Relaxed structures from a DFT study of a Ga vacancy near the interface of Al2O3 on Ga-terminated GaAs(001)

They can include metastable forms and reference structures, such as a clean host or a free molecule. Learned potentials proposed many of the starting structures, and made any amorphous part.

A periodic cell (Al112As96Ga111H4O190, net moment 1 μB), relaxed in HSE06:
513
Lattice="11.3358 11.3358 0 -11.3358 11.3358 0 -0.0466 0.1965 31.2178" pbc="T T T"
Ga -2.672 8.689 0.144
Ga 8.667 8.693 0.138
O 1.737 4.095 0.239
Ga -8.77 8.822 0.216
Ga 2.57 8.826 0.22
Ga 8.165 14.082 0.239
O 1.729 15.413 0.236
Ga 0.13 11.249 0.314
Ga -11.206 11.251 0.307
Ga -3.168 14.081 0.252
Ga -5.53 16.831 0.32
Ga 5.802 16.828 0.304
Ga -6.07 11.805 0.481
Ga 5.263 11.802 0.482
Ga 2.858 2.904 0.969
Ga 2.855 14.235 0.974
As -1.527 4.292 1.379
As -1.524 15.629 1.383
As 1.251 7.154 1.465
As -4.275 7.259 1.478
As 7.067 7.264 1.482
As 1.251 18.489 1.466
As -1.449 10.045 1.736
As 9.888 10.048 1.731
As -7.243 10.054 1.697
As 4.091 10.056 1.708
As -10.002 12.669 1.91
As 1.332 12.665 1.922
As -4.375 12.8 1.871
As 6.961 12.803 1.865
As 4.367 15.775 1.946
As 4.367 4.438 1.952
Ga -2.885 5.735 2.917
Ga -2.882 17.071 2.919
Ga -0.127 2.961 2.986
Ga 2.682 5.84 3.025
Ga -5.737 8.599 2.995
Ga 5.602 8.599 2.999
Ga -0.128 14.297 2.993
Ga 2.684 17.177 3.026
Ga -0.048 8.524 3.055
Ga -0.049 19.862 3.052
Ga -2.898 11.37 3.188
Ga 8.44 11.374 3.185
Ga -8.558 11.343 3.295
Ga 2.774 11.343 3.31
Ga -5.646 14.294 3.331
Ga 5.691 14.298 3.328
As 1.317 4.345 4.446
As -1.498 7.116 4.449
As 1.318 15.683 4.447
As -1.495 18.453 4.448
As -1.502 1.554 4.504
As -7.186 7.223 4.46
As 4.152 7.217 4.459
As -4.351 9.952 4.529
As 6.991 9.953 4.528
As -1.508 12.889 4.508
As -4.212 4.428 4.573
As 1.306 9.913 4.596
As -7.144 12.838 4.617
As 4.196 12.843 4.62
As -4.212 15.76 4.572
As 1.313 21.253 4.583
Ga 2.718 2.94 5.94
Ga -0.079 5.738 5.909
Ga -5.762 5.799 5.899
Ga 5.574 5.79 5.9
Ga -2.91 8.527 5.913
Ga 8.432 8.527 5.914
Ga -0.106 11.423 5.924
Ga 11.245 11.426 5.914
Ga 2.72 14.28 5.942
Ga -0.08 17.076 5.91
Ga -2.874 2.94 5.979
Ga 2.775 8.559 5.981
Ga -5.729 11.4 5.988
Ga 5.617 11.403 5.986
Ga -2.882 14.271 5.983
Ga 2.771 19.903 5.983
As 4.17 4.352 7.333
As -1.525 9.99 7.34
As 9.838 9.987 7.326
As 4.171 15.701 7.332
As 1.321 1.491 7.36
As -1.465 4.34 7.386
As 1.336 7.141 7.364
As -4.35 7.171 7.371
As 6.992 7.16 7.363
As -7.167 9.998 7.394
As 4.181 9.99 7.382
As -4.322 12.848 7.378
As 1.32 12.826 7.354
As 7.032 12.848 7.373
As -1.471 15.674 7.381
As 1.332 18.484 7.364
Ga -0.084 2.9 8.8
Ga -2.922 5.742 8.777
Ga 2.766 5.746 8.784
Ga -5.751 8.591 8.812
Ga -0.076 8.595 8.764
Ga 5.599 8.585 8.801
Ga -8.599 11.41 8.801
Ga -2.936 11.4 8.789
Ga 2.747 11.403 8.775
Ga 8.448 11.406 8.766
Ga -0.096 14.228 8.789
Ga -5.772 14.256 8.782
Ga 5.578 14.267 8.761
Ga -2.929 17.064 8.781
Ga 2.757 17.091 8.782
Ga -0.079 19.925 8.78
As 1.347 4.317 10.18
As -1.514 7.187 10.174
As 4.16 7.185 10.212
As -4.377 10.031 10.241
As 1.338 9.994 10.222
As 7.041 10.003 10.187
As -7.183 12.827 10.214
As -1.512 12.796 10.21
As 4.181 12.818 10.167
As 9.843 12.803 10.224
As -4.349 15.655 10.218
As 1.339 15.65 10.161
As 6.999 15.665 10.21
As -1.518 18.502 10.18
As 4.146 18.528 10.226
As 1.332 21.327 10.245
Ga 2.721 2.894 11.62
Ga -0.053 5.777 11.552
Ga 5.588 5.784 11.623
Ga -2.921 8.609 11.6
Ga 8.425 8.58 11.631
Ga 5.627 11.418 11.588
Ga -2.977 14.165 11.627
Ga 2.719 14.201 11.553
Ga 8.395 14.205 11.629
Ga -0.086 17.068 11.556
Ga 5.582 17.113 11.61
Ga 2.762 8.595 11.679
Ga -5.831 11.407 11.707
Ga -0.078 11.412 11.652
Ga 11.256 11.409 11.685
Ga 2.737 19.913 11.712
As -1.463 4.331 12.93
As -1.488 15.605 12.926
As 4.136 15.619 12.914
As 4.12 4.355 12.965
As -4.372 7.257 13.021
As 4.246 10.04 13.039
As 1.325 1.516 13.109
As 1.313 7.141 13.055
As 6.967 7.235 13.061
As -1.498 9.977 13.061
As -4.396 12.787 13.134
As 1.346 12.84 13.056
As 6.99 12.799 13.097
As 1.297 18.427 13.055
As -1.458 21.266 13.083
As -7.287 10.056 13.216
Ga -2.863 5.786 14.246
Ga -2.901 17.035 14.261
Ga 2.864 11.483 14.446
Ga -5.901 14.285 14.425
Ga -0.119 14.264 14.443
Ga 5.468 14.259 14.412
Ga 2.698 16.902 14.381
Ga -0.043 3.037 14.464
Ga 2.785 5.744 14.462
Ga -0.046 8.605 14.499
Ga -2.945 11.309 14.519
Ga 8.43 11.297 14.491
Ga -5.778 8.639 14.551
Ga 5.561 8.644 14.598
Ga -0.063 19.837 14.553
Ga -8.713 11.521 14.74
As -4.345 4.429 15.558
As -4.423 15.778 15.63
As 9.829 12.878 15.732
As 4.143 18.32 15.695
As -1.529 7.075 15.835
As 1.566 9.956 15.798
As -1.528 12.811 15.845
As -1.518 18.292 15.814
As 4.01 7.258 15.897
As 1.393 4.349 15.965
As -7.278 13.028 16.039
As 4.104 12.965 16.005
As 1.316 15.573 15.953
As -4.302 9.947 16.11
As 7.109 9.972 16.082
As 1.346 21.129 16.155
Ga -3.226 14.188 16.936
Ga 8.225 14.228 16.884
Ga 0.195 11.514 16.988
Ga -5.657 5.751 17.086
Ga 5.649 5.952 17.094
Ga -5.646 11.695 17.247
Ga 5.825 11.737 17.24
Ga 0.166 6.008 17.284
Ga 0.117 17.224 17.328
Ga -2.99 19.446 17.332
Ga 2.818 19.45 17.334
Ga -3.168 8.024 17.379
O 0.106 21.368 17.44
Ga 2.363 14.025 17.623
Ga 2.352 2.737 17.651
Ga 2.672 8.592 17.725
O 6.743 7.308 17.912
O 0.913 7.681 17.922
O -4.464 13.079 17.937
O 6.994 13.137 17.884
O 1.088 18.773 17.9
O -4.749 7.193 17.963
H 4.994 16.054 18.052
O 1.274 12.548 18.194
H -6.304 16.337 18.179
O -9.95 12.697 18.28
O -2.633 3.737 18.429
O -0.177 10.39 18.444
O -2.753 14.988 18.498
O -7.196 8.351 18.644
O 4.348 8.408 18.685
O -6.724 11.102 18.662
O 4.807 11.238 18.71
O -1.698 19.506 18.733
Al 0.152 20.089 18.704
Al -0.247 8.684 18.812
O -0.061 5.099 18.882
O -1.923 7.987 18.874
O -0.169 16.349 18.926
O 2.781 15.197 19.02
O 2.845 3.893 19.065
O 2.328 9.981 19.225
O -9.436 9.962 19.393
Al 6.001 7.749 19.549
Al -10.177 11.559 19.54
Al 7.542 13.795 19.491
Al -5.58 7.625 19.58
Al 1.115 11.278 19.566
Al -3.894 13.751 19.551
Al -1.309 3.92 19.652
Al -1.419 15.178 19.715
Al -7.718 9.639 19.777
Al 4.021 9.752 19.825
Al 1.386 4.797 20.052
Al -6.193 11.892 20.091
Al 5.231 12.126 20.128
Al -6.964 15.116 20.137
O -5.063 15.113 20.129
O 6.389 15.126 20.073
Al 4.363 15.371 20.086
Al 1.288 16.044 20.125
O 4.881 17.382 20.202
O -2.197 2.371 20.29
O 2.05 6.566 20.278
O -4.493 11.996 20.321
O 6.944 12.123 20.313
O -2.284 13.585 20.324
O 1.824 17.865 20.316
O -3.751 18.351 20.289
O 0.348 3.241 20.374
O 5.267 6.297 20.405
O -4.022 6.896 20.386
O 10.846 11.303 20.448
O 0.273 14.45 20.356
O -5.264 9.249 20.492
O 6.121 9.365 20.467
Al -2.219 19.135 20.456
O -0.066 19.868 20.523
Al -2.476 7.657 20.601
O 0.017 8.566 20.583
O -7.008 13.38 20.664
O 4.358 13.569 20.692
O -2.268 4.975 20.832
Al -4.099 5.196 20.808
O -0.433 11.256 20.79
Al -4.254 16.702 20.776
O -2.387 16.206 20.877
Al 3.655 6.696 21.042
O 1.86 12.213 21.006
O -7.58 8.373 21.141
O -2.584 9.355 21.09
O 8.821 9.44 21.054
O -9.54 12.261 21.104
Al 3.416 17.943 21.051
O 3.831 8.49 21.215
Al -4.004 10.455 21.223
Al 7.396 10.535 21.201
O -7.203 10.875 21.172
O 4.296 11.033 21.206
O 3.367 4.687 21.307
Al 9.777 12.486 21.26
O 3.094 15.974 21.294
Al 0.752 7.118 21.381
Al -1.611 12.432 21.356
Al 0.52 18.36 21.429
Al -0.835 21.202 21.474
O 0.346 5.386 21.588
Al -0.921 9.761 21.586
Al 0.929 2.323 21.708
Al 0.877 13.519 21.676
O 0.249 16.57 21.65
Al -7.968 12.43 21.845
Al 3.388 12.536 21.831
O -1.4 18.469 22.04
O -1.502 7.171 22.094
Al -6.342 9.245 22.179
O -2.791 11.554 22.223
O 8.618 11.633 22.186
Al 5.058 9.316 22.262
Al -1.308 5.328 22.36
Al -1.417 16.573 22.371
O -4.58 5.195 22.518
O -4.535 16.615 22.546
O -0.54 1.823 22.565
O -0.585 13.148 22.63
O 2.212 2.825 22.822
O -4.892 10.309 22.843
O 6.526 10.371 22.839
O 2.157 14.064 22.812
O 3.603 6.562 22.94
O 3.536 17.859 22.924
O 1.111 7.716 23.005
O -5.323 7.856 23.025
Al 2.991 15.799 23.047
O 1.036 19.002 23.014
Al 3.094 4.532 23.052
O 6.071 7.921 23.056
O -0.46 21.206 23.181
O -2.274 3.877 23.274
Al -5.947 6.17 23.333
O -0.575 9.673 23.321
O -4.653 13.463 23.267
O 6.707 13.458 23.265
O -2.325 15.174 23.328
Al 5.45 6.228 23.355
O -7.304 12.166 23.45
O 4.002 12.217 23.47
Al 7.271 15.14 23.504
Al -4.119 15.163 23.497
O -7.621 9.389 23.573
O 3.773 9.434 23.638
O 4.635 15.702 23.642
Al 7.711 11.704 23.728
O -6.615 15.72 23.666
Al -0.663 7.636 23.802
Al 2.703 7.942 23.794
Al -3.68 11.677 23.756
Al -0.69 18.898 23.812
Al 2.645 19.244 23.764
Al -1.459 2.468 23.948
O -0.641 5.839 23.996
Al -1.507 13.781 24.004
O -0.725 17.126 24.015
Al -4.236 8.866 24.072
Al 7.181 8.891 24.09
O 1.499 12.019 24.272
O -9.78 12.078 24.275
Al -5.983 12.974 24.28
Al 5.372 12.962 24.28
Al 0.419 22.073 24.428
O -3.101 10.173 24.55
O 8.316 10.205 24.532
Al 0.391 10.659 24.467
Al -8.225 10.887 24.455
Al 3.1 10.915 24.466
Al 1.595 2.622 24.613
O 2.097 4.476 24.56
Al 1.535 13.893 24.607
O 2.016 15.765 24.553
O -2.554 7.802 24.698
O -2.532 19.156 24.67
O -2.573 12.709 24.844
O 8.803 12.755 24.815
O -0.137 3.111 24.897
O -9.56 9.731 25.004
O 1.784 9.704 25.014
O -0.18 14.396 24.961
O -6.013 6.281 25.086
O 5.345 6.312 25.106
O 6.853 15.563 25.146
O -4.908 11.836 25.211
O 6.469 11.835 25.202
O -4.48 15.56 25.17
Al -0.438 4.82 25.371
Al -6.277 15.81 25.45
Al 5.041 15.792 25.425
Al -0.458 16.118 25.386
O 2.354 7.205 25.469
Al -1.856 9.377 25.483
O -6.644 13.992 25.528
O 4.733 13.986 25.538
O 2.321 18.53 25.451
O -0.294 19.539 25.511
Al -1.808 20.73 25.492
O -0.295 8.18 25.551
O -5.228 8.955 25.623
O 6.173 8.981 25.638
O -0.728 10.774 25.81
O -0.685 22.129 25.8
O -7.332 11.396 25.938
O 4.021 11.414 25.936
Al 2.276 5.486 26.015
Al 2.248 16.803 25.994
Al 1.349 8.475 26.217
Al 1.35 19.832 26.195
O -1.916 5.14 26.306
Al -5.465 7.332 26.346
O -1.921 16.471 26.334
O 2.047 2.33 26.38
Al 5.895 7.362 26.363
Al -5.678 10.526 26.37
Al 5.678 10.543 26.37
Al -3.538 12.489 26.417
Al 7.824 12.497 26.395
O 2.045 13.631 26.366
Al -2.359 7.105 26.486
Al -2.348 18.445 26.493
Al -7.621 13.066 26.601
Al 3.727 13.08 26.601
O 3.753 16.209 26.63
Al -3.701 4.579 26.705
O 3.779 4.894 26.656
O 0.648 5.239 26.716
Al -3.697 15.913 26.722
O 0.634 16.564 26.719
O -3.977 6.51 26.83
O -3.961 17.859 26.84
O -3.401 14.116 27.042
O 7.939 14.122 27.021
O -2.441 8.92 27.092
O -2.422 20.258 27.08
Al -0.8 11.073 27.54
Al 10.564 11.1 27.529
O -6.72 7.238 27.579
O 4.641 7.259 27.596
O -4.651 11.497 27.611
O 6.703 11.51 27.606
O 2.096 9.026 27.745
O 2.096 20.366 27.729
Al 0.879 2.312 27.77
O -6.495 9.841 27.848
O 4.846 9.854 27.84
O -2.257 12.014 27.8
O 9.099 12.03 27.776
Al 0.868 13.627 27.759
O -5.275 15.88 27.78
O 6.047 15.87 27.762
O -0.647 3.172 27.973
O -1.369 6.92 27.976
O -10.619 11.905 28.014
O 0.695 11.886 28.006
O -0.65 14.497 27.981
O -1.346 18.267 27.971
Al -0.91 5.181 28.065
Al -0.91 16.517 28.071
O -6.977 13.017 28.216
O 4.359 13.024 28.222
Al 4.504 16.876 28.244
Al 4.519 5.561 28.262
Al -2.307 2.659 28.405
Al -7.589 8.546 28.375
Al 3.755 8.56 28.383
Al -2.308 13.992 28.423
O -0.318 9.697 28.506
O -0.31 21.051 28.494
O -2.712 4.52 28.704
O -2.704 15.858 28.725
Al -1.652 19.893 28.747
Al -1.666 8.544 28.75
Al -6.488 11.321 28.762
Al 4.84 11.327 28.763
Al -9.898 10.361 28.903
Al 1.427 10.357 28.905
O 1.873 2.843 29.12
O 3.045 5.393 29.117
O 1.86 14.164 29.109
O 3.044 16.696 29.113
Al -3.63 11.457 29.208
Al 7.704 11.463 29.201
Al -4.386 4.862 29.254
O -8.299 11.292 29.281
O 3.028 11.295 29.272
Al -4.378 16.201 29.273
Al -8.192 13.051 29.526
Al 3.137 13.051 29.526
O 0.107 5.344 29.566
O 0.106 16.678 29.569
O -5.651 6.026 29.712
O 5.693 6.031 29.729
O -2.908 9.842 29.708
O 8.435 9.849 29.698
Al 1.726 4.583 29.784
Al 1.717 15.901 29.78
O -3.031 13.188 29.874
O 8.305 13.189 29.857
O -7.841 8.475 30.048
O 3.518 8.495 30.059
O -5.316 11.456 30.08
O 6.017 11.457 30.077
H -0.569 0.966 30.398
H -0.565 12.302 30.405
O -1.547 19.06 30.448
O -1.554 7.717 30.453
O 1.181 10.153 30.693
O 1.179 21.488 30.688
O -4.419 15.564 30.907
O 6.915 15.562 30.89
Ga -0.477 6.253 31.12
O -7.401 13.301 31.054
O 3.927 13.295 31.055
Ga -0.475 17.591 31.12
